{"formula": "amorphous phase of In-Ga-Zn-O with 1:1:4 cation stoichiometry", "case": "O atom (bonded to 1 In, 1 Ga and 2 Zn; 3.34 Å from the defect) at interstitial H (charge +1; as a hydroxyl; nearest metals Ga at 2.4 Å, Zn at 2.6 Å, In at 2.6 Å, Ga at 3.1 Å and Ga at 3.5 Å)", "xc": "HSE06 on r2SCAN geometries", "remark": "such values missed their lab check; a learned potential made the glass; the sign means little, as η is near 1", "oxygen-17 quadrupolar coupling C_Q [MHz]": 1.88}
{"formula": "amorphous phase of In-Ga-Zn-O with 2:3:1 cation stoichiometry", "case": "O atom (bonded to 1 In, 1 Ga and 2 Zn at 1.90 to 2.15 Å), defect-free, quenched sample 2", "xc": "HSE06 on r2SCAN geometries", "remark": "such values missed their lab check; a learned potential made the glass", "oxygen-17 quadrupolar coupling C_Q [MHz]": 2.97}